Simulation summary

Calculations on the band of the antisymmetric Si-C stretch of CH3 bonded to Si (mixed with the rock of CH3 bonded to Si; 2 modes per cell) at the reacting site before the step O-SiMe3* + AlCl3 → O-AlCl2* + SiMe3Cl (earlier: SiMe3(NMe2) binds at O-H and loses NMe2 as HNMe2) on α-cristobalite SiO2(101) slab bearing 4.9 single silanols (≡Si-OH) per square nanometer of surface (1.6 nm² cell) with GGA-PBEsol (remark: not checked against measurements; less sure, as it couples to atoms that were held; rough, from few k-points) yield an infrared intensity (per cell, summed over both in-plane directions) of 140 km/mol.